Calculated properties

[DFT (LDA)] Li₂RhPtGa₄ (R3̄m), neutral C at an interstitial site (Cᵢ), 32-atom supercell, referenced to the pure elements (remark: doubtful: it includes the strain energy of another functional's geometry): energy of formation = 2.9 eV
[PET-MAD-S 1.6+D3(BJ) (machine-learned potential)] TlGaSeTe (R3m), Br substituting for Te (BrTe), 1 in every 7 substituted: substitution energy E_sub = 0.0 eV
[MACE-MPA-0+D3(BJ) (machine-learned potential)] InGaAs₂ (P3m1), neutral antisite Ga on the As sublattice (GaAs) (next to 4 In), 32-atom supercell, referenced to the pure elements: energy of formation = 1.2 eV
[MACE-MPA-0 (machine-learned potential)] CdIn2Se4 (I-42m): formation enthalpy = -0.6 eV atom⁻¹